Simulation summary

substitutional S on the Ru site at the Σ7(321)[-111] symmetric tilt grain boundary in CsCl-type RuAl, solute concentration per unit boundary area: 3.0 nm⁻² by DFT-r2SCAN → d_min(S-Ru) 2.34 Å, d_min(S-Al) 2.46 Å, net atomic charge of the S solute from Bader analysis -1.25 e, change in grain boundary normal expansion with respect to the clean boundary 0.28 Å